Interstitial H in La3CuSiS7 (P63) was studied in HSE06, where its (1-/1+) charge transition level above the VBM equals 1.54 eV and its (1-/1+) charge transition level below the CBM equals 1.13 eV.
The hydrogen–magnesium complex (H_i–Mg_Si) in α-quartz silicon(IV) oxide was studied in HSE06 (remark: the host may rearrange around Mg_Si–H_i(+2); the host may rearrange around Mg_Si–H_i(+1)), where its (1+/2+) charge transition level above the VBM equals 0.40 eV and its (1+/2+) charge transition level below the CBM equals 7.39 eV.